DFT results

When the gas-phase protolysis RuOF4 + HN(CH3)2 → RuO(N(CH3)2)F3 + HF is calculated with ωB97X-D3(BJ), the Ru-F distance (reacting bond in the first reactant) is 1.83 Å, the Ru-F Mayer bond order (reacting bond in the first reactant) is 0.83, the Hirshfeld charge on the Ru in the first reactant is 1.00 e, the H-N distance (reacting bond in the second reactant) is 1.01 Å and the H-N Mayer bond order (reacting bond in the second reactant) is 0.98.
When the product complex of the gas-phase protolysis RuOF4 + (CH3)2NNH2 → RuO(CH3N(CH3)NH)F3 + HF (multiplicity: singlet) is calculated with ωB97X-D3(BJ), the Ru-F distance (bond that the reaction breaks) is 3.76 Å, the Ru-F Mayer bond order (bond that the reaction breaks) is 0.00, the H-N distance (bond that the reaction breaks) is 3.32 Å, the H-N Mayer bond order (bond that the reaction breaks) is 0.00, the Ru-N distance (bond that the reaction forms) is 1.94 Å and the Ru-N Mayer bond order (bond that the reaction forms) is 1.41.